First-principles data

Compound & Symmetry & Case & Method & Result \\
\hline
Al$_3$BN$_3$P & P3m1 & in the unit cell of Ga$_3$BN$_3$P & PBEsol+D3(BJ)-ATM & lowest optical phonon at the zone centre (negative if imaginary) 136.4 cm⁻¹ \\
BeLi$_2$SiTe$_4$ & I$\bar{4}$ & - & PET-OMat-S (machine-learned potential) & shear modulus (Hill average) 14.96 GPa; Young's modulus (Hill average) 38.56 GPa; elastic constant C11 45.53 GPa; elastic constant C12 18.16 GPa; elastic constant C13 26.17 GPa; elastic constant C33 42.41 GPa \\
BeZnGe$_2$Bi$_4$ & I$\bar{4}$ & - & PET-OMat-S (machine-learned potential) & elastic constant C44 26.15 GPa; Poisson's ratio (Hill average) 0.292; longitudinal speed of sound in a polycrystal 3.081 km/s; transverse speed of sound in a polycrystal 1.671 km/s; elastic Debye temperature 176.5 K \\
K$_2$SrIn & P4/mmm & - & HISS+SOC & volume 52 Å³/atom \\